{"formula": "Sc2CO", "sg": "P-6m2, no. 187", "xc": "DFT (PBEsol)", "formation energy [eV per atom]": -1.83}
{"formula": "In2GaAlO6", "sg": "P-6m2, no. 187", "xc": "HSE06@PBE", "calculated largest eigenvalue gap in the neighborhood of the Fermi level [eV]": 3.480, "calculated ε(lowest unoccupied) − ε(highest occupied) [eV]": 3.480}
{"formula": "MoSTe", "sg": "P63mc, no. 186", "case": "2D sheet, 2 monolayers", "xc": "DFT-LDA", "remark": "doubtful", "workfunction [eV]": 3.58}
{"formula": "HfZrCN", "sg": "R3m", "case": "(11-20) surface, 8.2 Å film", "xc": "r2SCAN meta-GGA", "remark": "doubtful: it includes the strain energy of another functional's geometry", "E_surf [J m-2]": 3.26}
{"formula": "RuCo2", "sg": "C2/m, no. 12", "case": "(001) surface plane, thickness t = 11.4 Å", "xc": "DFT (PBEsol)", "magnetic moment per atom [μB/atom]": 1.13}
{"formula": "Zn2SnGeN4", "sg": "Pc", "case": "Ga substituting for Ge, 1 in 4", "xc": "DFT (PBE)", "substitution energy [eV]": 1.11}
{"formula": "HfZr3O8", "sg": "Pmm2", "case": "Sc substituting for Zr (site 2 of 2), 1 in 6", "xc": "DFT (PBE)", "remark": "doubtful", "net magnetic moment of the simulation cell (spin only) [Bohr magnetons]": 0.000, "largest local spin magnetic moment μ_spin [Bohr magnetons]": 0.000}
{"formula": "HfZrTi4N6", "sg": "C2/m, no. 12", "case": "neutral Hf_Ti center (site 1 of 2), 24-site supercell", "xc": "DFT-LDA", "average DOS within approximately ±0.4 eV of the Fermi level [states/eV per atom]": 0.375}